r2SCAN+rVV10 run on pristine Cu(111), surface Cu atom (bonded to 9 Cu, and to Cl of the adsorbate; 0.1 Å above the adsorbate-free surface's top heavy atom; one of 6 alike) beside the adsorbed product of the step SiH2Cl* → SiH2* + Cl* (earlier: SiH2Cl2 dissociates at its bond to Cl), adsorbed at a surface density of 1.14 × 10¹⁴ per cm² (remark: the product may have lower forms) finished: shortest Cu–Cu bond = 2.47 Å, maximum Cu–Cu bond length = 2.58 Å, surface–adsorbate Cu–Cl bond length = 2.39 Å